Computed values

At the r²SCAN level, an In atom (neighbours O at 2.09, 2.12, 2.14, 2.25, 2.31 and 2.40 Å; nearest metal Zn at 2.99 Å; 2.75 Å from the defect) at interstitial H (charge 0; as H on metal; nearest metals Zn at 1.7 Å, Zn at 1.9 Å, In at 2.7 Å, Ga at 2.9 Å and Ga at 3.1 Å) in InGaZnO4 quenched into the amorphous state at 270 K ps⁻¹ (remark: a learned potential made the glass; the structure isn't a minimum in HSE06; this method's Ga and In couplings were 30 to 70% too small in two measured radicals; the isotropic part lacks core polarization; this form is never the stable one in HSE06) shows a ¹¹⁵In isotropic hyperfine coupling constant of -56.2 MHz, a ¹¹⁵In hyperfine interaction along the principal axis of weakest coupling of -54.9 MHz, a principal value of A(¹¹⁵In) with the second-largest magnitude of -56.5 MHz and a ¹¹⁵In A-tensor principal value (largest by absolute value) of -57.3 MHz.